an individual Al atom on the (110) surface of Ag was studied in r2SCAN+rVV10, where its nearest-neighbor Ag distance at the lowest-energy site equals 2.60 Å, its vertical distance above the outermost atom of the clean surface, at the minimum-energy site equals 1.09 Å, its Bader charge q in the most favorable site equals 0.85 e and its unsigned Hirshfeld spin moment of the adatom in its ground-state adsorption site equals 0.00 μ_B.